compound	theory	remark	P-P distance in the transition state (breaking bond) [Å]	net Bader charge on the adsorbate in the transition state [e]	zero-point correction to the forward barrier [eV]
decomposition of P2* to 2 P* on Si-terminated CoSi₂(111)	rev-vdW-DF2	the saddle has no imaginary mode on a rigid slab	3.27	-1.05	-0.01